Computed values

[DFT-r2SCAN] ZrTi3C2 (P-3m1): shear modulus μ = 52 GPa, modulus of elasticity = 138 GPa
[DFT-r2SCAN] VCaNaO₄ (#63): shear modulus μ = 38 GPa, modulus of elasticity = 98 GPa
[DFT-r2SCAN] Fe₅GeSi₄ (#19): shear modulus μ = 111 GPa, modulus of elasticity = 278 GPa
[DFT-r2SCAN] MnHfGe (#189): shear modulus μ = 83 GPa, modulus of elasticity = 203 GPa